Q: What does r²SCAN+rVV10 give for the fluorinated (110) surface of rutile SnO₂, with initial terminal and bridging F coverages of 4.7 and 4.7 nm⁻², respectively, after substituting 2 F for each of 3.1 O per nm² (simulation cell with a 1.29 nm² cross-section parallel to the surface) (remark: a rebuilt layer, which a real surface needn't reach; sensitive to the slab's thickness)?
A: The highest occupied level of the slab's upper half (relative to vacuum) is -10.56 eV and the lowest unoccupied level of the slab's upper half (relative to vacuum) is -8.55 eV.

Q: What does r²SCAN+rVV10 give for rearranged NH₂/NH-terminated amorphous Si₃N₄ after replacement of 3.4 NH₂/nm² with Cl (simulation cell with a 1.16 nm² cross-section parallel to the surface) (remark: a rebuilt layer, which a real surface needn't reach; one patch of a glass that a learned potential made)?
A: The highest occupied level of the slab's upper half (relative to vacuum) is -6.34 eV and the lowest unoccupied level of the slab's upper half (relative to vacuum) is -1.90 eV.

Q: What does HSE06//r²SCAN+rVV10 give for MgO(100) from a bare start, with 5.7 O per nm² substituted, each by 2 F (simulation cell with a 1.41 nm² cross-section parallel to the surface) (remark: a rebuilt layer, which a real surface needn't reach)?
A: The highest occupied level of the slab's upper half (relative to vacuum) is -6.49 eV and the lowest unoccupied level of the slab's upper half (relative to vacuum) is -1.18 eV.

Q: What does HSE06//r²SCAN+rVV10 give for a rearranged F-bearing amorphous HfO₂ surface at an adsorbed HF coverage of 5.0 nm⁻² (simulation cell with a 1.20 nm² cross-section parallel to the surface) (remark: a rebuilt layer, which a real surface needn't reach; one patch of a glass that a learned potential made)?
A: The highest occupied level of the slab's upper half (relative to vacuum) is -9.09 eV and the lowest unoccupied level of the slab's upper half (relative to vacuum) is -2.73 eV.

Task: estimate the r²SCAN+rVV10 result for initially clean Si(100)-p(2×2) with buckled dimers after adsorption of 8.5 Br atoms per nm² (simulation cell with a 1.18 nm² cross-section parallel to the surface) (remark: a rebuilt layer, which a real surface needn't reach; this method missed its lab check on level shifts).
Answer: highest occupied level of the slab's upper half (relative to vacuum) -6.03 eV and lowest unoccupied level of the slab's upper half (relative to vacuum) -4.95 eV

Task: estimate the r²SCAN+rVV10 result for Br-substituted, OH-terminated amorphous Al₂O₃ (rearranged, 1.8 OH nm⁻² replaced) (simulation cell with a 1.11 nm² cross-section parallel to the surface) (remark: a rebuilt layer, which a real surface needn't reach; one patch of a glass that a learned potential made).
Answer: highest occupied level of the slab's upper half (relative to vacuum) -7.33 eV and lowest unoccupied level of the slab's upper half (relative to vacuum) -2.37 eV

Task: estimate the HSE06//r²SCAN+rVV10 result for initially bare rutile TiO2(110), after replacing 0.9 O per nm² by 2 Br each (1.15 nm² cell) (remark: a rebuilt layer, which a real surface needn't reach; sensitive to the slab's thickness).
Answer: highest occupied level of the slab's upper half (relative to vacuum) -8.35 eV and lowest unoccupied level of the slab's upper half (relative to vacuum) -5.19 eV

Q: What does r²SCAN+rVV10 give for restructured pre-fluorinated monoclinic ZrO₂(1̄11) carrying F, following adsorption of 0.8 HF molecules per nm² (simulation cell with a 1.33 nm² cross-section parallel to the surface) (remark: a rebuilt layer, which a real surface needn't reach)?
A: The highest occupied level of the slab's upper half (relative to vacuum) is -9.54 eV and the lowest unoccupied level of the slab's upper half (relative to vacuum) is -4.49 eV.

Task: estimate the HSE06//r²SCAN+rVV10 result for AlN(10-10), with one OH on each top Al and one H on each top N, after adsorbing 4.3 HF per nm² (simulation cell with a 0.93 nm² cross-section parallel to the surface) (remark: a rebuilt layer, which a real surface needn't reach; the starting surface has a lower form).
Answer: highest occupied level of the slab's upper half (relative to vacuum) -5.90 eV and lowest unoccupied level of the slab's upper half (relative to vacuum) -0.82 eV

Q: What does HSE06//r²SCAN+rVV10 give for low-quartz SiO₂(0001), initially bare with surface Si-O-Si linkages, after 7.0 O per square nanometer are each substituted with 2 F (simulation cell with a 1.44 nm² cross-section parallel to the surface) (remark: a rebuilt layer, which a real surface needn't reach)?
A: The highest occupied level of the slab's upper half (relative to vacuum) is -10.56 eV and the lowest unoccupied level of the slab's upper half (relative to vacuum) is -1.89 eV.

Task: estimate the r²SCAN+rVV10 result for fluorinated bixbyite In2O3(111), with 3.4 bridging F per nm² (1.78 nm² cell).
Answer: highest occupied level of the slab's upper half (relative to vacuum) -7.25 eV and lowest unoccupied level of the slab's upper half (relative to vacuum) -5.48 eV

Task: estimate the HSE06//r²SCAN+rVV10 result for initially bare Si0.5Ge0.5(100), with buckled dimers (p(2×2)), after adsorbing 3.3 HCl per nm² (simulation cell with a 1.23 nm² cross-section parallel to the surface) (remark: one random arrangement of the alloy; r2SCAN+rVV10 missed its lab check on level shifts).
Answer: highest occupied level of the slab's upper half (relative to vacuum) -5.93 eV and lowest unoccupied level of the slab's upper half (relative to vacuum) -4.15 eV

Q: What does r²SCAN+rVV10 give for the hydroxylated (010) face of beta-Ga₂O₃, bearing 5.8 terminal and 5.8 bridging OH per square nanometer, onto which 1.5 HF per square nanometer have been adsorbed (simulation cell with a 1.37 nm² cross-section parallel to the surface)?
A: The highest occupied level of the slab's upper half (relative to vacuum) is -7.22 eV and the lowest unoccupied level of the slab's upper half (relative to vacuum) is -3.70 eV.

Task: estimate the HSE06//r²SCAN+rVV10 result for F-substituted, OH-terminated amorphous InGaZnO₄ (rearranged, 1.7 OH nm⁻² replaced) (simulation cell with a 1.16 nm² cross-section parallel to the surface) (remark: one patch of a glass that a learned potential made).
Answer: highest occupied level of the slab's upper half (relative to vacuum) -7.96 eV and lowest unoccupied level of the slab's upper half (relative to vacuum) -4.46 eV

Task: estimate the HSE06//r²SCAN+rVV10 result for 4H-SiC(0001), with one H on each top Si atom, after replacing 9.2 H per nm² by F (simulation cell with a 0.98 nm² cross-section parallel to the surface) (remark: a rebuilt layer, which a real surface needn't reach; on the hexagonally stacked one of this polytype's two terraces; r2SCAN+rVV10 missed its lab check on level shifts).
Answer: highest occupied level of the slab's upper half (relative to vacuum) -8.63 eV and lowest unoccupied level of the slab's upper half (relative to vacuum) -5.25 eV

Q: What does r²SCAN+rVV10 give for initially clean Ge(100)-p(2×2) with buckled dimers after adsorption of 1.6 Br atoms per nm² (simulation cell with a 1.28 nm² cross-section parallel to the surface) (remark: this method missed its lab check on level shifts)?
A: The highest occupied level of the slab's upper half (relative to vacuum) is -5.46 eV and the lowest unoccupied level of the slab's upper half (relative to vacuum) is -4.96 eV.

Task: estimate the HSE06//r²SCAN+rVV10 result for initially bare InP(110), after adsorbing 12.2 F per nm² (1.47 nm² cell) (remark: a rebuilt layer, which a real surface needn't reach; r2SCAN+rVV10 missed its lab check on level shifts).
Answer: highest occupied level of the slab's upper half (relative to vacuum) -6.78 eV and lowest unoccupied level of the slab's upper half (relative to vacuum) -4.76 eV

Task: estimate the HSE06//r²SCAN+rVV10 result for reconstructed hydroxylated hexagonal La₂O₃(0001) (OH-terminated) with 10.0 OH/nm² replaced by Br (simulation cell with a 1.20 nm² cross-section parallel to the surface) (remark: a rebuilt layer, which a real surface needn't reach).
Answer: highest occupied level of the slab's upper half (relative to vacuum) -7.76 eV and lowest unoccupied level of the slab's upper half (relative to vacuum) -2.76 eV

Task: estimate the r²SCAN+rVV10 result for initially bare wurtzite ZnO(101̄0) with 6.0 O/nm² each replaced by 2 Cl (simulation cell with a 1.34 nm² cross-section parallel to the surface).
Answer: highest occupied level of the slab's upper half (relative to vacuum) -7.51 eV and lowest unoccupied level of the slab's upper half (relative to vacuum) -4.65 eV